Compound, Space group, Case, measured, Theory, Remark, Result
ordered Ta₀.₅Nb₀.₅Ru, No. 74, -, -, SCAN, -, mean density of states in a window of roughly ±0.4 eV centred on EF 0.805 states/eV per atom
NiSn₄, No. 139, biaxially strained by -1.2% in the (001) plane, -, r²SCAN, -, V/N 23.2 Å^3/atom
In₂GeCl₂Br₂, No. 71, -, -, HSE06, -, calculated E_gap 2.46 eV
MgCd₃S₃Se, No. 156, -, -, r²SCAN, -, static εr 8.4
ScTlSSe, P-6m2, -, -, SevenNet-l3i5 (machine-learned potential), -, V/N 25.1 Å^3/atom
BaSrSc₄S₄Se₄, No. 21, external pressure of 4 GPa, -, GGA-PBEsol, -, lowest ω_opt(Γ) (< 0 if imaginary) -62.19 cm^-1
rock-salt scandium monoselenide, No. 225, -, -, LAK, -, mean density of states in a window of roughly ±0.2 eV centred on EF 0.630 states/eV per atom; ⟨vF⟩ 6.453 10⁵ m/s
rutile-type iridium oxide, -, -, "highest zone-centre phonon 752 cm⁻¹ (rutile, A1g, highest of Raman-active modes only, Raman scattering)", PET-MAD-S 1.6 (machine-learned potential), without LO-TO splitting, highest Γ-point phonon frequency 761 cm^-1